hexagonal lanthanum oxide, +1.5% biaxial strain in the (0001) plane by PET-OMat-S+D3(BJ) (machine-learned potential) → elastic strain energy 4.789 meV atom⁻¹, mean in-plane stress (negative in compression) 3.088 GPa
Zn4SSe2Te (space group No. 42) by PBE → density ρ 4.999 g/cm³, avg. NN distance r_NN 2.440 Å
rock-salt strontium selenide (space group No. 225) by LDA (remark: without LO-TO splitting) → highest-frequency Γ mode without LO–TO splitting 143 1/cm [measured: zone-centre TO phonon 141 cm⁻¹]
CrZn3Ni3O8 (space group No. 12) by r²SCAN → magnetic moment per atom 0.02 μB/atom